Calculated properties

Crystal & System & Theory & Height between the outermost atoms [Å] & Mean distance from the doped site to its 3 nearest neighbours [Å] & Change in area per atom [%] \\
\hline
GeTe & Se_Te center in a sheet, with 25% selenium & HSE & 1.565 & 2.558 & -3.389 \\